Formula & Space group & Case & Theory & Remark & Hole mass (harmonic mean over directions) [m_e] \\
\hline
SrZrO3 & Cmcm & +5.4% shear strain between [100] and [001] & r2SCAN & doubtful & 1.896 \\